DFT results

When PbAlF7 (P21) is calculated with r2SCAN (remark: the crystal is unstable), the energy cost of F<sub>2</sub> loss is 1.35 eV per molecule.
When monoclinic LiAgF<sub>4</sub> (C2/m) is calculated with r2SCAN, the energy cost of F<sub>2</sub> loss is 2.03 eV per molecule and the first-step weight loss due to F<sub>2</sub> release is 10 %.